DFT results

Formula & Symmetry & System & Functional & Remark & Highest optical phonon frequency at Γ [cm^-1] \\
\hline
C$_{4}$H$_{4}$N$_{8}$O$_{2}$ & P2$_{1}$/c & - & PET-OMAD-S+D3(BJ) (machine-learned potential) & without LO-TO splitting & 3187 \\
Li$_{2}$Na$_{2}$AgRb$_{3}$Te$_{4}$ & Fmm2 & - & PET-OMat-S (machine-learned potential) & without LO-TO splitting & 310 \\
TlCu2BiCl6 & R-3 & - & SevenNet-0 (machine-learned potential) & without LO-TO splitting & 262 \\
GaAg$_{5}$As & P4/mmm & - & PET-OMat-S (machine-learned potential) & without LO-TO splitting & 160 \\
C12Cl8N4S2 & C2/m & - & rVV10 & without LO-TO splitting & 1466 \\
C$_{8}$H$_{7}$BrO$_{2}$ & P$\bar{1}$ & at 4 gigapascals & PET-OMat-S+D3(BJ) (machine-learned potential) & without LO-TO splitting & 3183 \\
Sn2PbSi5 & Cmm2 & - & SevenNet-0 (machine-learned potential) & doubtful: it relaxed to a cell whose proportions differ from the given one's by over 8%; without LO-TO splitting & 441 \\
Bi$_{5}$InCa$_{2}$ & I4/mmm & - & vdW-DF2 & without LO-TO splitting & 106 \\